DFT results

CrF3 (space group P42/mnm) by r2SCAN+U with spin-orbit coupling -> canting angle 0.01 deg, weak FM moment per magnetic site 0.000 μ_B
MoF3 (space group R-3c) by r2SCAN+U with spin-orbit coupling -> canting angle 6.49 deg, weak FM moment per magnetic site 0.325 μ_B
OsNaO3 (space group Pnma) by r2SCAN with spin-orbit coupling -> canting angle 1.87 deg
TlCrO3 (space group Pnma) by r2SCAN with spin-orbit coupling -> canting angle 0.50 deg, weak FM moment per magnetic site 0.024 μ_B